{"formula": "Al5Zn3", "sg": "P-1, no. 2", "xc": "DFT (r2SCAN)", "R(450 nm) [%]": 89, "R(550 nm) [%]": 88, "R(633 nm) [%]": 88, "R(650 nm) [%]": 88}